Simulation summary

Calculations on an interstitial N atom in 4H-SiC (4H structure, spin-1/2 center with net charge +2 and roughly Cs symmetry) with r2SCAN on HSE06 geometries yield a summed spin population Σρ(C) of 0.39 electrons, a summed spin population Σρ(N) of 0.45 electrons and a summed spin population Σρ(Si) of 0.17 electrons.